Simulation summary

LDA run on 2H-gallium antimonide (remark: doubtful: it includes the strain energy of another functional's geometry) finished: E_f = -0.11 eV atom⁻¹; vs observed: GaSb (F-43m): formation enthalpy = -41.8 kJ/mol, or -0.217 eV/atom (298 K)
PBEsol run on CoCu5 [P-3m1] finished: calculated band gap = 0.00 eV